DFT results

Formula	Space group	Functional	Remark	Result
Sn$_3$IrS$_8$	No. 166	r2SCAN+rVV10	-	enthalpy of formation -0.5 eV per atom
La$_3$AgSn$_3$	No. 12	r2SCAN	metallic, and in good metals electrons carry most of the heat	Pugh's ratio B/G 1.80; P-wave velocity V$_P$ 3.87 km/s; transverse sound velocity 2.19 km/s; mean sound velocity v$_m$ 2.43 km/s; θ$_{Debye}$ 234 K; κ$_{ph}$,min 0.48 W m-1 K-1